First-principles data

r²SCAN predicts that an unsupported 1.06-nm-thick nanosheet with (110) faces, made of IrAl (space group Pm-3m, no. 221) (5 atomic layers, with 7.9 O atoms/nm² adsorbed in an ordered layer on the top face) has a density of states at the Fermi energy per conductor atom of 0.258 states/(eV atom).

LDA on PBEsol geometries gives random substitution of osmium by aluminum in Os2Al3 (space group I4/mmm, no. 139) (6.0 per 100 lattice sites, or 15% of the Os sites) a N(E_F) of 0.30 states/(eV atom).

PBEsol on rescaled r2SCAN geometries gives a free-standing 0.68 nm thick (110) film of WSi2 (space group I4/mmm) (3 atomic layers, with 5.6 Cl atoms/nm² adsorbed in an ordered layer on the top face) a density of states at the Fermi energy per conductor atom of 0.970 states/(eV atom).

PBEsol on rescaled r2SCAN geometries predicts that an unsupported 2.32-nm-thick nanosheet with (110) faces, made of Ir (space group Fm-3m, no. 225) (17 atomic layers) has a N(E_F) of 1.07 states/(eV atom).

r²SCAN predicts that a free-standing 0.76 nm thick (110) film of NiSi2 (space group Fm-3m) (4 atomic layers) has a N(E_F) of 0.238 states/(eV atom).

r2SCAN on PBEsol geometries gives random substitution of titanium by silicon in TiSi2 (space group Cmcm, no. 63) (6.1 per 100 lattice sites, or 18% of the Ti sites) (remark: many defects may have changed form on relaxing) a N(E_F) of 0.28 states/(eV atom).

r²SCAN predicts that an unsupported 0.57-nm-thick nanosheet with (001) faces, made of TaP (space group I41md, no. 109) (4 atomic layers, unlike faces with the top one Ta-terminated) (remark: magnetic here, unlike the bulk, perhaps spuriously; functionals differ widely on its moments) has a N(E_F) of 0.438 states/(eV atom).

LDA on PBEsol geometries gives chemical (antisite) disorder in RhSi (space group Pnma, no. 62) (long-range order parameter 0.90, where 1 is ordered and 0 random) (remark: a cell changed shape, which a film might not allow) a N(E_F) of 0.36 states/(eV atom) and a total energy per atom referenced to the perfect lattice of 0.130 eV atom⁻¹.

PBEsol on rescaled r2SCAN geometries gives a free-standing 1.35 nm thick (110) film of W (space group Im-3m) (6 atomic layers) a N(E_F) of 0.598 states/(eV atom).

PBEsol on rescaled r2SCAN geometries predicts that a free-standing 0.89 nm thick (100) film of Cu (space group Fm-3m) (5 atomic layers) has a N(E_F) of 0.313 states/(eV atom).

r²SCAN predicts that an unsupported 0.49-nm-thick nanosheet with (11-20) faces, made of MoP (space group P-6m2, no. 187) (3 atomic layers) has a N(E_F) of 0.328 states/(eV atom).

r2SCAN on PBEsol geometries predicts that randomly distributed H interstitials in CoSi (space group P213, no. 198) (6.2 per 100 lattice sites) has a N(E_F) of 0.25 states/(eV atom).

PBEsol + non-self-consistent spin-orbit coupling on rescaled r2SCAN geometries gives an unsupported 3.13-nm-thick nanosheet with (100) faces, made of RuAl (space group Pm-3m, no. 221) (21 atomic layers, both faces Al-terminated) a N(E_F) of 0.702 states/(eV atom).

r2SCAN on PBEsol geometries predicts that randomly located silicon vacancy defects (V_Si) in Rh2Si (space group Pnma, no. 62) (6.2 per 100 lattice sites, or 19% of the Si sites) (remark: the perfect host distorts too) has a N(E_F) of 0.68 states/(eV atom).

RPBE on rescaled r2SCAN geometries gives an unsupported 0.61-nm-thick nanosheet with (110) faces, made of NiAl (space group Pm-3m, no. 221) (3 atomic layers, with 8.6 F atoms/nm² adsorbed in an ordered layer on the top face) a density of states at the Fermi energy per conductor atom of 0.534 states/(eV atom).

r²SCAN predicts that a freestanding NW (wire axis ∥ [110], D = 1.09 nm) of Ta (space group Im-3m, no. 229) (24 atoms per repeat) (remark: magnetic here, unlike the bulk, perhaps spuriously; functionals differ widely on its moments) has a N(E_F) of 0.914 states/(eV atom).

r²SCAN predicts that an unsupported 1.18-nm-thick nanosheet with (111) faces, made of Al3Sc (space group Pm-3m, no. 221) (5 atomic layers, with 3.5 O atoms/nm² adsorbed in an ordered layer on the top face) has a density of states at the Fermi energy per conductor atom of 0.335 states/(eV atom).

RPBE on rescaled r2SCAN geometries gives an unsupported 0.88-nm-thick nanosheet with (111) faces, made of Rh (space group Fm-3m, no. 225) (4 atomic layers) a N(E_F) of 1.70 states/(eV atom).

GGA-PBEsol gives the amorphous phase of Ru80P20 (melt-quenched) (remark: a learned potential made the glass) an electronic density of states at the Fermi energy of 0.88 states/(eV atom).

r2SCAN on PBEsol geometries gives random substitution of cobalt by silicon in CoSi2 (space group Fm-3m, no. 225) (2.9 per 100 lattice sites, or 9% of the Co sites) a N(E_F) of 0.25 states/(eV atom).

r²SCAN gives a freestanding NW (wire axis ∥ [100], D = 0.78 nm) of ZrN (space group Fm-3m, no. 225) (18 atoms per repeat, as Zr9N9) a N(E_F) of 0.361 states/(eV atom).

GGA-PBEsol gives the amorphous phase of Ru45Ta30C25 (melt-quenched) (remark: a learned potential made the glass) an electronic density of states at the Fermi energy of 0.59 states/(eV atom).

LDA on PBEsol geometries predicts that randomly located nickel vacancy defects (V_Ni) in Ni5Al3 (space group Cmmm, no. 65) (6.2 per 100 lattice sites, or 10% of the Ni sites) (remark: a cell changed shape, which a film might not allow) has a N(E_F) of 0.48 states/(eV atom).

GGA-PBEsol gives randomly located nitrogen vacancy defects (V_N) in HfN (space group Fm-3m, no. 225) (12.0 per 100 lattice sites, or 24% of the N sites) a N(E_F) of 0.37 states/(eV atom).